First-principles data

compound & space group & theory & remark & formation energy [eV per atom] \\
\hline
Na2ClI & R-3m & PBEsol & - & -1.62 \\
Na3Cr3GeO8 & P2/m & PBEsol & - & -1.95 \\
HfSe₄V & Pc & r2SCAN & doubtful: it includes the strain energy of another functional's geometry & -0.99 \\
MgO₃Sn₂ & P4/nmm & PBE & doubtful: it includes the strain energy of another functional's geometry & -1.59 \\
AlIn₂N₂Sb & I-4m2 & PBE & - & -0.21 \\
ordered Mg₇Al₀.₅Ga₀.₅ & Amm2 & PBEsol & - & -0.01 \\
ordered Sn₀.₅Si₀.₅O₂ & F-43m & LDA & - & -2.23 \\
ordered Sn₀.₁₂₅Si₀.₈₇₅C & R3m & PBE & - & -0.06 \\